## MoTi2N3 (P-3m1)
LDA results
remark: doubtful: it includes the strain energy of another functional's geometry
formation enthalpy: -1.62 eV atom⁻¹

## NiCr3As4 (P-3m1)
LDA results
DOS within ~0.2 eV of E_F: 0.733 states/eV per atom
DOS spin polarization near E_F: 16.69 %
max. atomic spin moment m_s: 3.018 μB

## NbZr5N6 (C2/m)
r2SCAN results
DOS within ~0.4 eV of E_F: 0.344 states/eV per atom

## AlGaY4As6 (P3m1)
HSE03 results
calculated E_g: 1.03 eV